First-principles data

At the GGA-PBEsol level, MgPb5Se2Te4 [P3m1] shows a hole mass (harmonic mean over directions) of 0.218 m_e.
According to optPBE-vdW, Zn4CoY [F-43m] (under 7.5 GPa pressure) (remark: doubtful: the gap is so narrow that the bands may be inverted) has a hole mass (harmonic mean over directions) of 0.172 m_e.